{"formula": "Si", "case": "germanium substitutional next to oxygen at an interstitial site (Ge_Si–O_i)", "xc": "HSE06 hybrid DFT", "remark": "shallow levels aren't counted", "equilibrium charge state over the whole gap [e]": 0}